Computed values

## ZnHg3S4 (R3m)
evGW0@r²SCAN results
theoretical bandgap energy: 0.68 eV

## triclinic C6H12S2 (P-1)
HSE06+D3 results
theoretical bandgap energy: 3.39 eV